First-principles data

Within r²SCAN, LaGaGe₂ (P4/mmm) is found to have a formation energy of -0.44 eV per atom.

Within r²SCAN, Dy₅B₂C₅ (P4/ncc) is found to have a formation energy of -0.61 eV per atom.

Within r²SCAN, Na3LiZr2O6 (C2/m) is found to have a formation energy of -2.84 eV per atom.

HfCo₆Ga₆ (Immm) was studied in r²SCAN, where its formation energy equals -0.26 eV per atom.

Rb₂KSnF₆ (R-3m) was studied in r²SCAN, where its formation energy equals -2.81 eV per atom.

CsLa2CuSe3S (Cmcm) was studied in r2SCAN+rVV10, where its formation energy equals -1.86 eV per atom.

Within r²SCAN, SrAu₂ZnGa₂ (P-3m1) is found to have a formation energy of -0.49 eV per atom.

Within r²SCAN, K₅WO₆ (C2/m) is found to have a formation energy of -1.88 eV per atom.

Within r²SCAN, Ba₃Cu₂Au₄ (C2/m) is found to have a formation energy of -0.59 eV per atom.

Within r²SCAN, Ca3Ni2Ge4 (C2/m) is found to have a formation energy of -0.60 eV per atom.

Within r2SCAN+U+rVV10, Rb6MnCl8 (Fm-3m) is found to have a formation energy of -2.10 eV per atom.

Within r²SCAN, MnCo₆Al₅ (Cmmm) is found to have a formation energy of -0.46 eV per atom.